Simulation summary

crystal & symmetry & theory & atomic volume [A^3/atom] \\
\hline
RuBe4Si & F-43m & r2SCAN & 8.9 \\
InV7O18 & P1, no. 1 & r2SCAN+U & 20.4 \\
Pb2WO5 & C2/m, no. 12 & r2SCAN+U & 17.6 \\
La2HfO2N2 & Pbam & r2SCAN & 15.1 \\